We ran PBEsol on HSE06 geometries on F on O's site next to Zn on Al's site in alpha-Al2O3 in R-3c (charge -1, spin 1/2, about C1 symmetry, nucleus: O with 4 Al at 1.86 to 1.98 Å, 3.17 Å from the atom with the most spin) (remark: this charge is never the stable one) and found that its isotropic hyperfine interaction with the oxygen-17 nucleus is -93.6 MHz, its axial component of the ¹⁷O hyperfine tensor, (A∥ − A_iso)/2 is -4.77 MHz, its ¹⁷O quadrupole coupling constant is 2.15 MHz and its Voronoi spin population of the atom is 0.062 electrons.
We ran r2SCAN with semicore states on an O atom (bonded to 3 Ga and 1 Zn at 1.85 to 2.24 Å) in amorphous In-Ga-Zn oxide (In:Ga:Zn = 1:4:1) (defect-free, quenched sample 6) (remark: such values missed their lab check; a learned potential made the glass) and found that its C_Q(¹⁷O) is -4.43 MHz.